{"formula": "BeZnCd4Te6", "sg": "Cm", "xc": "GW (G0W0@r²SCAN)", "calculated band gap E_g [eV]": 2.18}
{"formula": "Hg4BeS4Se", "sg": "R3m", "xc": "mBEEF", "calculated band gap E_g [eV]": 0.32}